Task: estimate the r2SCAN+rVV10 result for tetragonal (P42/nmc) Hf0.5Zr0.5O2 with Ti on 6.25% of the cation sites (stress-free, one quasi-random Hf15Zr15Ti2O64 cell) (remark: not checked against measurements; the cell is held, and may deform if free).
Answer: orientationally averaged ε∞ 4.99

Task: estimate the PBEsol + Kubo-Greenwood result for randomly placed Ir atoms on Al sites in IrAl in Pm-3m (11.8 per 100 lattice sites, or 24% of the Al sites, atoms at rest, averaged over directions) (remark: not checked against measurements; spin-orbit coupling, which is left out, would probably raise it; a cell changed shape, which a film might not allow).
Answer: residual (zero-temperature) resistivity 191 micro-ohm cm and residual resistivity per unit defect concentration 16 μΩ cm per % of sites

Task: estimate the optB88-vdW//rev-vdW-DF2 result for atomic I adlayer on Rh(111) (slab cell with a surface area of 1.01 nm²).
Answer: adlayer formation energy per adsorbate at 1.0/nm², with gas-phase I2 as the reference state -2.21 eV, adlayer formation energy per adsorbate at 2.0/nm², with gas-phase I2 as the reference state -2.20 eV, adlayer formation energy per adsorbate at 3.0/nm², with gas-phase I2 as the reference state -2.18 eV, adlayer formation energy per adsorbate at 4.0/nm², with gas-phase I2 as the reference state -2.17 eV, adlayer formation energy per adsorbate at 5.0/nm², with gas-phase I2 as the reference state -2.06 eV and adlayer formation energy per adsorbate at 6.0/nm², with gas-phase I2 as the reference state -1.92 eV

Q: What does rev-vdW-DF2 on r2SCAN+rVV10 geometries give for the reaction Ga-O + H2 → Ga-H + H-O of one molecule with one Ga-O bond in a-InGaZnO₄ (at one 1.86 Å bond picked as typical, with the attacked Ga bonded to 4 O, and the leaving O to 2 Ga, 1 Zn and 1 In at angles of 83°, 98° and 116° to the bond) (remark: barely checked against measurements; a learned potential made the glass; other bonds change too; probably about 0.2 eV too low, to judge by coupled cluster on molecules; the search is unsure in glasses with a metal; reducing the cations instead may be far more favourable; the attacked bond doesn't fully break)?
A: The TS energy (relative to the isolated molecule and bare glass) is 2.10 eV and the barrier height from the molecule's lowest-energy configuration adjacent to the bond is 1.06 eV.

Q: What does hybrid DFT (HSE06) give for a vacancy of Ga in beta-Ga2O3 in C2/m (on the Ga site with 4 O neighbours at a mean 1.84 Å, net spin 2 μB at charge -1 and 1 μB at charge -2, in a metastable form at charge -2) (remark: one charge is never the lowest (negative U); the carrier changes its orbital on the way; the host also self-traps holes; from an extrapolated curve; such barriers missed their lab check, and real ones can be far lower)?
A: The classical hole-capture energy barrier from the crossing of the configuration-coordinate curves, initial charge -2 is 0.24 eV.

Task: estimate the r2SCAN+rVV10 result for F₂/Si₀.₅Ge₀.₅(100)-p(2×2), bare surface, buckled dimers (coverage 0.82 per nm², reacted: split into 2 × F (on Si), 1 F-F bond opened) (remark: one random arrangement of the alloy).
Answer: length of the shortest adsorbate-to-surface F-Si bond 1.61 angstrom

Q: What does ωB97M-V/SMD//B3LYP-D4 with no outer waters give for the aqueous equilibrium [Cu(H2O)6]²⁺ + H2P2O7²⁻ ⇌ [Cu(H2P2O7)(H2O)5] + H2O (ligand, in any protonation state: pyrophosphate) (remark: this method missed its lab check; the method's mean absolute error on like measurements is 8.1 log units)?
A: The common logarithm of the equilibrium binding constant at 25 °C is 12.1 and the standard molar Gibbs energy of reaction at 25 °C is -69.3 kJ/mol.

Task: estimate the HSE06-D3(BJ)//r2SCAN+rVV10 result for the reaction Hf(OCH3)3* + F* + CH3OH(g) → Hf(OCH3)4* + HF(g) at a top Hf atom (originally bonded to 5 F and 1 O) on amorphous HfO₂ with 6.7 F/nm² (1.19 nm² slab cell) (remark: not checked against measurements; one patch of a glass that a learned potential made; the surface is metastable, as it has a lower form).
Answer: ΔE of ligand uptake 0.23 eV